The hydrogen–vacancy complex (H$_{i}$–v$_{O}$) in ZrSiO$_4$ (No. 141) (charge -1, atom: O with 1 Si at 1.62 Å and 2 Zr at 2.25 to 2.34 Å, 4.1 Å from the defect) was studied in PBEsol ΔSCF on r2SCAN geometries (remark: such values missed their lab check), where its O 1s BE shift vs. pristine crystal equals -0.70 eV.